First-principles data

With AFQMC, we obtain for NaLiZnS2 [P3m1, trigonal] a cohesive energy (E_coh) of 3.320 eV/atom.
With AFQMC, we obtain for RbSnH [P21/m, monoclinic] a cohesive energy (E_coh) of 2.429 eV/atom.
With AFQMC, we obtain for SrCa2NAs [P4/mmm, tetragonal] a cohesive energy (E_coh) of 3.719 eV/atom.
Calculations on CsCl3 [R-3m, rhombohedral] with AFQMC yield a cohesive energy (E_coh) of 2.421 eV/atom.
Calculations on RbNa2F3 [Immm, orthorhombic] with AFQMC yield a cohesive energy (E_coh) of 3.834 eV/atom.
Calculations on CaSF6 [C2, monoclinic] with AFQMC yield a cohesive energy (E_coh) of 3.717 eV/atom.
With AFQMC, we obtain for ZnGaAlO4 [I-4] a cohesive energy (E_coh) of 5.057 eV/atom.
With AFQMC, we obtain for SrAl2S4 (strontium thioaluminate) [I422, tetragonal] a cohesive energy (E_coh) of 4.706 eV/atom.
With AFQMC, we obtain for Mg2CdO3 [C2/c, monoclinic] a cohesive energy (E_coh) of 4.451 eV/atom.
In the lab, MgS (Fm-3m) shows a cohesive energy of 739 kJ/mol (heats of formation). Calculations on NiAs-type magnesium sulfide [P63/mmc, hexagonal] with AFQMC yield a cohesive energy (E_coh) of 4.002 eV/atom.
With AFQMC, we obtain for ZnAl2SnN4 [I-42m] a cohesive energy (E_coh) of 4.756 eV/atom.
Calculations on Ga2BNP2 [Cm] with AFQMC yield a cohesive energy (E_coh) of 4.363 eV/atom.